First-principles data

VMnCoS4 (space group Cm) (120° spiral spin structure) was studied in AM05, where its magnetic moment equals 0.00 μ_B/atom.
Within MS-PBEl, Sn2CuAg2Co (space group Immm) (remark: not the ground state) is found to have a magnetic moment of 0.21 μ_B/atom.
NiFe2W (space group P4/mmm) (ε_biax = +1.6% in the (001) plane) was studied in PBEsol+SOC, where its magnetic moment equals 0.41 μ_B/atom.
MnCdSi (space group P4/nmm) was studied in MS2 (remark: not the ground state), where its magnetic moment equals 0.88 μ_B/atom.
Within N12, FeSi-type chromium monogermanide (uniaxial strain ∥ [111]: +1.5%, transverse dimensions constant) is found to have a magnetic moment of 0.37 μ_B/atom.
Co5Ir2Pt3 (space group P3m1) was studied in PBEsol, where its magnetic moment equals 0.91 μ_B/atom.
Within HSE06, Ca2OsBiO6 (space group R-3) (-1% biaxial strain in the (0001) plane) is found to have a magnetic moment of 0.30 μ_B/atom.
Within AM05, Co8WTiTa2 (space group P-4m2) (remark: doubtful: the result may owe much to the strain of another method's geometry) is found to have a magnetic moment of 0.31 μ_B/atom.